Calculated properties

Compound, Symmetry, Case, Method, Remark, Result
Na6PdPb2 (01-12) surface, R-3m, -, r2SCAN meta-GGA, -, surface energy 0.36 J m-2
La2NiGaSi2, Pmm2, -, r2SCAN meta-GGA, -, average surface energy of the equilibrium crystal shape 1.13 J m-2; flatness of the Wulff construction 1.024; elongation ratio of the Wulff shape 1.04; Wadell sphericity of the Wulff polyhedron 0.91; formation energy ΔEf for a 5 nm crystallite -0.614 eV per atom
TiV3, Immm, spin polarization neglected, r2SCAN meta-GGA, -, calculated E_gap 0.00 eV
MgHgS2, P-4m2, -, HSE06 hybrid DFT, -, magnetization M 0.00 μB/atom
Sn5Se7, P21/m, -, r2SCAN meta-GGA, -, magnetization M 0.00 μB/atom
CuSi, Immm, "neutral Cu-site vacancy (V_Cu), Cu-rich limit", r2SCAN meta-GGA, -, formation energy 0.79 eV
Ti5Si2C3, R-3m, -, DFT (PBEsol), -, bulk elastic modulus 189 GPa
Ti3Cu2O (100) surface, P4132, -, DFT (PBEsol), -, surface energy 2.30 J m-2
CdSb4Te7, P-3m1, -, vdW-DF3-opt2, -, ΔEf -0.15 eV per atom
CdZn3Se4, P-43m, interstitial O, r2SCAN meta-GGA, -, single-atom oxygen binding energy in the host -0.11 eV; V(host + one O atom) − V(host) 11.1 Å3; ΔM_tot of the cell on adding one O atom 0.00 Bohr magnetons
anti-K2NiF4-type Ca4Bi2O, -, F interstitial (F_i), a hydrogen-like model (on r2SCAN+rVV10's band mass), a hydrogen-like estimate, acceptor transition level relative to the valence band maximum 0.01 eV; deepest defect level measured from the nearest band edge 0.01 eV
NiIr3, I4/mmm, -, r2SCAN meta-GGA, -, density ρ 19.65 g/cm^3; E_hull (compound itself excluded from the hull) 17 meV/atom; cohesive energy 6.47 eV per atom; density of states at the Fermi level 1.00 per eV per atom
LuPdAl, Imma, -, r2SCAN meta-GGA, -, ΔEf -0.85 eV per atom
hR24-tungsten triboride (10-14) surface, -, -, r2SCAN meta-GGA, -, surface energy 3.40 J m-2
Rb2HgO2, I4/mmm, -, r2SCAN+rVV10, -, elongation ratio of the Wulff shape 1.16; flatness of the Wulff construction 1; proportion of the equilibrium particle surface occupied by the dominant facet type 59 %; average surface energy of the equilibrium crystal shape 0.30 J m-2; formation energy ΔEf for a 5 nm crystallite -1.124 eV per atom; Wadell sphericity of the Wulff polyhedron 0.83
PbZrO4 (001) surface, I41/a, -, the study of adsorption in HSE06+D4 (starting from r2SCAN's structures), -, ΔE_H* (HSE06+D4) -1.58 eV